{"compound": "OSiMe3- and OH-terminated amorphous SiO2 (2.1 and 2.1 per nm², respectively)", "system": "C atom (in C6H10; bonded to 2 C, and to Si of the surface) of reacted 3-hexyne (turned into C7H13 (with CH3 from the slab, on Si)), coverage = 0.69/nm2", "method": "HSE06 ΔSCF on r2SCAN+rVV10 geometries", "remark": "not checked against measurements; one small patch, and a learned potential made the glass; the surface is metastable, as it has a lower form; other products may be lower", "core-level C 1s binding-energy shift (relative to C bonded to 2 C in gaseous hexyne) [eV]": -1.54}
{"compound": "bare (101) surface of anatase TiO2", "system": "C atom (bonded to 3 H and Si; one of 3 alike) of intact adsorbed SiHMe3, coverage = 0.86/nm2", "method": "PBEsol ΔSCF on r2SCAN+rVV10 geometries", "remark": "not checked against measurements", "core-level C 1s binding-energy shift (relative to C bonded to 3 H and Si in gaseous SiHMe3) [eV]": -0.32}
{"compound": "hydroxylated m-HfO2(-111) slab with 2.3 singly coordinated and 2.3 bridge-bonded OH groups per nm² of surface", "system": "C atom (in C8H13HfO; bonded to 3 H and C) of the adsorbed product of the step O-H* + Hf(MeCp)2Me(OMe) → O-Hf(MeCp)Me(OMe)* + MeCpH, coverage = 0.76/nm2", "method": "HSE06 ΔSCF on r2SCAN+rVV10 geometries", "remark": "not checked against measurements; the product may have lower forms", "core-level C 1s binding-energy shift (relative to C bonded to 3 H and C in gaseous Hf(MeCp)2Me(OMe)) [eV]": -0.30}
{"compound": "bare Pt(111)", "system": "C atom (bonded to H and 2 C, and to Pt of the surface) of intact adsorbed acetylacetone (enol), coverage 0.94 per nm²", "method": "RPBE ΔSCF on r2SCAN+rVV10 geometries", "remark": "not checked against measurements", "core-level C 1s binding-energy shift (relative to C bonded to H and 2 C in gaseous Hacac, after adding the adsorbate-free surface's work function) [eV]": -0.41}
{"compound": "α-Al2O3 with a hydroxylated (1-102) facet carrying terminal OH at 4.1 nm⁻² and bridged OH at 4.1 nm⁻²", "system": "C atom (bonded to H and 2 C; one of 5 alike) of intact adsorbed aniline, coverage = 0.82/nm2", "method": "HSE06 ΔSCF on r2SCAN+rVV10 geometries", "remark": "not checked against measurements", "C 1s XPS binding-energy shift w.r.t. C bonded to H and 2 C in gas-phase benzenamine, averaged over 5 such atoms [eV]": -0.21}
{"compound": "nitrided SiO2 on the polar faces of 4H-SiC", "system": "C atom (bonded to 1 H at 1.09 Å and 3 Si at 1.98 to 2.02 Å; 4.5 Å from the defect's centre; 0.5 Å into the amorphous SiO2 from the interface at the Si face (0001) of 4H-SiC) at an O vacancy with added 2 H (charge 0; 1.3 Å into the amorphous SiO2 from the interface at the Si face (0001) of 4H-SiC) in a stack", "method": "r2SCAN ΔSCF on HSE06 geometries", "remark": "atoms' shifts narrowly missed their lab check; one small model of the interface; includes this model's interface dipole", "C 1s CLS vs. the mean BE inside defect-free 4H-SiC [eV]": 0.49}
{"compound": "clean (-111) face of ZrO2 in the monoclinic phase", "system": "C atom (bonded to 3 H and N; one of 2 alike) of intact adsorbed HNMe2, coverage = 0.75/nm2", "method": "PBEsol ΔSCF on r2SCAN+rVV10 geometries", "remark": "not checked against measurements", "C 1s binding energy shift with respect to C bonded to 3 H and N in gas-phase dimethylamine [eV]": -0.24}
{"compound": "pristine copper (111) substrate", "system": "C atom (bonded to 3 H and C) of intact adsorbed C2H5, coverage = 1.14/nm2", "method": "r2SCAN ΔSCF on r2SCAN+rVV10 geometries", "remark": "not checked against measurements", "C 1s BE shift from C with 4 bonded H neighbors in CH4 vapor (WF of the adsorbate-free surface added) [eV]": -1.61, "initial-state C 1s binding energy shift (vs. C bound to 4 H in gaseous CH4, work function of the adsorbate-free surface added) [eV]": 1.37, "final-state (FS) term of the C 1s CLS (ref. C bound to 4 H in CH4 gas, adsorbate-free surface WF added) [eV]": -2.98}
{"compound": "bare GaN(10-10)", "system": "C atom (bonded to 2 H, C and Al, and to Ga of the surface) of intact adsorbed AlEt3, coverage 1.01 per nm²", "method": "PBEsol ΔSCF on r2SCAN+rVV10 geometries", "remark": "not checked against measurements; at best metastable, as a reacted form is lower", "ΔEB(C 1s) with C bonded to 2 H, C and Al in gas-phase AlEt3 as zero [eV]": -0.01}
{"compound": "clean Cu2O(111) surface", "system": "C atom (bonded to 2 H, C and S) of intact adsorbed EtSH, coverage = 0.81/nm2", "method": "r2SCAN ΔSCF on r2SCAN+rVV10 geometries", "remark": "not checked against measurements; another termination may be more stable; the surface is metastable, as it has a lower form; less sure, as electrons probably drifted into a level that the hole pulls down", "C 1s CLS relative to C bonded to 2 H, C and S in gas-phase ethanethiol [eV]": -0.67, "final-state (screening) part of the C 1s shift (relative to C bonded to 2 H, C and S in gaseous EtSH) [eV]": -1.96}
{"compound": "pristine aluminum (111) substrate", "system": "C atom (in C6H14N; bonded to 3 H and C; one of 4 alike) of the adsorbed product of the step SiH3(NiPr2) → SiH3* + NiPr2*, coverage = 0.91/nm2", "method": "PBEsol ΔSCF on r2SCAN+rVV10 geometries", "remark": "not checked against measurements; the product may have lower forms", "EB(C 1s) + Φ(adsorbate-free surface) − EB(C 1s, C bonded to 3 H and C in SiH3(NiPr2) gas) [eV]": -1.59}
{"compound": "Mo(110) with one threefold-site O atom per two top-layer Mo atoms (2×1 periodicity)", "system": "C atom (in C12H27HfO3; bonded to 3 H and C; one of 9 alike) of reacted Hf(OtBu)4 (split into C12H27HfO3 (on O) and C4H9O (on Mo)), coverage = 0.55/nm2", "method": "PBEsol ΔSCF on r2SCAN+rVV10 geometries", "remark": "not checked against measurements; other products may be lower", "core-level C 1s binding-energy shift (relative to C bonded to 3 H and C in gaseous Hf(OtBu)4, after adding the adsorbate-free surface's work function) [eV]": -0.32}
{"compound": "4H-SiC", "space_group": "P63mc", "system": "S on C's site next to Si on C's site, 4H polytype, charge +2, on the C site with 4 Si at 1.89 Å, atom: C with 4 Si at 1.84 to 1.90 Å, 3.1 Å from the defect", "method": "r2SCAN ΔSCF", "remark": "such values missed their lab check", "carbon 1s core-electron binding energy minus its value at the same site in the defect-free lattice [eV]": 0.94, "C 1s XPS chemical shift vs. the mean of all carbon sites in the defect-free crystal [eV]": 0.92, "initial-state contribution to the C 1s core-level shift relative to the same site in the perfect crystal [eV]": 0.96, "final-state relaxation contribution to the C 1s BE shift from the perfect-lattice value at the same site [eV]": -0.02}
{"compound": "Ir(111) with one fcc-bound O atom per four top-layer Ir atoms (2×2 periodicity)", "system": "C atom (bonded to 3 H and Si; C-Si 1.86 Å; one of 5 alike) of intact adsorbed SiMe3(NHSiMe3), coverage = 0.98/nm2", "method": "r2SCAN ΔSCF on r2SCAN+rVV10 geometries", "remark": "not checked against measurements", "core-level C 1s binding-energy shift (relative to C bonded to 3 H and Si in gaseous SiMe3(NHSiMe3), after adding the adsorbate-free surface's work function) [eV]": -0.39}
{"compound": "pristine Si0.5Ge0.5(100) with buckled dimers in a p(2×2) arrangement", "system": "C atom (bonded to H and 2 C; C-C 1.38 to 1.43 Å) of intact adsorbed Ru(EtCp)2, coverage = 0.82/nm2", "method": "r2SCAN ΔSCF on r2SCAN+rVV10 geometries", "remark": "not checked against measurements; one random arrangement of the alloy; partly dissociated, with a bond stretched by over 18%; less sure, as electrons probably drifted into a level that the hole pulls down", "core-level C 1s binding-energy shift (relative to C bonded to H, 2 C and Ru in gaseous Ru(EtCp)2, 1.43, 1.43 and 2.18 Å from its heavy neighbours) [eV]": -0.79, "final-state (screening) part of the C 1s shift (relative to C bonded to H, 2 C and Ru in gaseous Ru(EtCp)2, 1.43, 1.43 and 2.18 Å from its heavy neighbours) [eV]": -1.87}
{"compound": "pristine ruthenium (0001) substrate", "system": "C atom (bonded to 2 H and 2 C; one of 2 alike) of intact adsorbed (benzene)(1,3-cyclohexadiene)ruthenium, coverage = 0.99/nm2", "method": "r2SCAN ΔSCF on r2SCAN+rVV10 geometries", "remark": "not checked against measurements; partly dissociated, with a bond stretched by over 18%; the hole is probably overscreened in this small cell; a charge-transfer final state, so the main line may lie higher", "core-level C 1s binding-energy shift (relative to C bonded to 2 H and 2 C in gaseous Ru(C6H6)(chd), after adding the adsorbate-free surface's work function) [eV]": 0.28}
{"compound": "bare a-InGaZnO4 surface", "system": "C atom (bonded to H, 2 C and Pt; one of 3 alike) of intact adsorbed Pt(MeCp)Me3, coverage = 0.86/nm2", "method": "HSE06 ΔSCF on r2SCAN+rVV10 geometries", "remark": "not checked against measurements; one small patch, and a learned potential made the glass", "core-level C 1s binding-energy shift (relative to C bonded to H, 2 C and Pt in gaseous Pt(MeCp)Me3, a mean over 3 such atoms) [eV]": 0.74}
{"compound": "unpassivated Si(111) surface in the 2×2 adatom–rest-atom structure", "system": "C atom (bonded to 3 H and O) of intact adsorbed MeOH, coverage = 0.65/nm2", "method": "r2SCAN ΔSCF on r2SCAN+rVV10 geometries", "remark": "not checked against measurements; the real surface's full reconstruction is left out; less sure, as electrons probably drifted into a level that the hole pulls down", "C 1s binding energy shift relative to C bonded to 3 H and O in gas-phase methanol [eV]": 0.05, "final-state (screening) part of the C 1s shift (relative to C bonded to 3 H and O in gaseous MeOH) [eV]": -2.20}
{"compound": "bare Ge(100), with buckled dimers (p(2×2))", "system": "C atom (in C2H6N; bonded to 3 H and N; one of 2 alike) of the adsorbed product of the step Ti(NMe2)4 → Ti(NMe2)3* + NMe2*, coverage 0.78 per nm²", "method": "PBEsol ΔSCF on r2SCAN+rVV10 geometries", "remark": "not checked against measurements; the product may have lower forms", "carbon 1s core-level binding-energy shift relative to C bonded to 3 H and N in gaseous Ti[N(CH3)2]4, mean of 8 atoms of this kind [eV]": -0.90}
{"compound": "bare β-Ga2O3(010)", "system": "C atom (in C6H18HfN3; bonded to 3 H and N; 2.0 Å above the adsorbate-free surface's top heavy atom; one of 5 alike) of the adsorbed product of the step Hf(NMe2)4 → Hf(NMe2)3* + NMe2*, coverage 0.73 per nm²", "method": "PBEsol ΔSCF on r2SCAN+rVV10 geometries", "remark": "not checked against measurements; the surface is metastable, as it has a lower form; the product may have lower forms", "C 1s binding-energy shift relative to gas-phase Hf(NMe2)4 (C bonded to 3 H and N), averaged over 8 atoms of this kind [eV]": 0.56}
{"compound": "bare Rh(111)", "system": "C atom (in CH3; bonded to 3 H, and to 3 Rh of the surface) of the adsorbed product of the step Pt(MeCp)Me3 → Pt(MeCp)Me2* + Me*, coverage 1.01 per nm²", "method": "RPBE ΔSCF on r2SCAN+rVV10 geometries", "remark": "not checked against measurements; the product may have lower forms", "core-level C 1s binding-energy shift (relative to C bonded to 3 H and C in gaseous Pt(MeCp)Me3, after adding the adsorbate-free surface's work function) [eV]": -1.77}
{"compound": "pristine tungsten (110) substrate", "system": "C atom (bonded to H, 2 C and Zr, and to W of the surface; one of 2 alike) of intact adsorbed ZrCp(NMe2)3, coverage = 0.88/nm2", "method": "PBEsol ΔSCF on r2SCAN+rVV10 geometries", "remark": "not checked against measurements; partly dissociated, with a bond stretched by over 18%", "core-level C 1s binding-energy shift (relative to C bonded to H, 2 C and Zr in gaseous ZrCp(NMe2)3, after adding the adsorbate-free surface's work function) [eV]": -0.62}
{"compound": "BN", "space_group": "F-43m, #216", "system": "C_B-Si_B complex, charge 0, atom: C with 3 N at 1.49 to 1.53 Å and 1 Si at 1.87 Å, part of the defect", "method": "PBEsol ΔSCF on r2SCAN geometries", "remark": "such values missed their lab check", "C 1s core-level binding energy shift relative to substitutional C on the N site in charge state -1 [eV]": 5.70}
{"compound": "ordered Hf0.5Zr0.5O2", "space_group": "Pc, #7", "system": "C_O-Ga_Hf complex, polar orthorhombic phase, Hf and Zr in alternate (001) planes, charge +3, on the O site with 2 Zr at 2.04 to 2.16 Å and 1 Hf at 2.13 Å, atom: C with 3 O at 1.41 to 1.44 Å, 1 Ga at 1.94 Å, 1 Hf at 2.82 Å and 1 Zr at 2.84 Å, part of the defect", "method": "HSE06 ΔSCF on r2SCAN geometries", "remark": "such values missed their lab check", "C 1s core-level binding energy shift relative to substitutional C on the O site in charge state -2 [eV]": 8.89}